AuNiSeTe (space group R3m), at 12 gigapascals by r2SCAN (remark: doubtful: the average over energy may be far from the value at the Fermi level itself, and can even change the other way) => density of electronic states g(E) within roughly 0.2 eV on either side of the Fermi level 0.485 states/eV per atom
Zr3Al (space group P63/mmc) by LDA => density of electronic states g(E) within roughly 0.2 eV on either side of the Fermi level 0.880 states/eV per atom
Sr2PdZnSi6 (space group Cm), at 5 GPa by rVV10 => density of electronic states g(E) within roughly 0.2 eV on either side of the Fermi level 0.228 states/eV per atom
WReSe$_{2}$Te$_{2}$ (space group P$\bar{6}$m2) by PBE+D3(BJ) => density of electronic states g(E) within roughly 0.2 eV on either side of the Fermi level 0.465 states/eV per atom, near-E$_{F}$ spin polarization 7.05 %
W$_{6}$NiZn (space group Pm$\bar{3}$) by LAK => density of electronic states g(E) within roughly 0.2 eV on either side of the Fermi level 0.699 states/eV per atom
manganese aluminum (space group Pm$\bar{3}$m), strained +4.5% in shear between [110] and [001] by PBEsol => density of electronic states g(E) within roughly 0.2 eV on either side of the Fermi level 0.965 states/eV per atom, average v$_{F}$ 2.655 10⁵ m/s, near-E$_{F}$ spin polarization -81.33 %, max. atomic spin moment m$_{s}$ 1.800 Bohr magnetons, strain-induced change in total energy 8.599 meV atom⁻¹, shear stress 4.993 GPa [lab value: unstrained MnAl (τ, P4/mmm): ordered moment 1.94 μB (for Mn)]
TiWSi$_{4}$ (space group Amm2), -1% strain applied along the [100] axis by vdW-DF-C09 => density of electronic states g(E) within roughly 0.2 eV on either side of the Fermi level 0.560 states/eV per atom
RuIr2Co (space group C2/m) by TPSS => density of electronic states g(E) within roughly 0.2 eV on either side of the Fermi level 1.116 states/eV per atom, average v$_{F}$ 4.246 10⁵ m/s, near-E$_{F}$ spin polarization -8.20 %, max. atomic spin moment m$_{s}$ 1.283 Bohr magnetons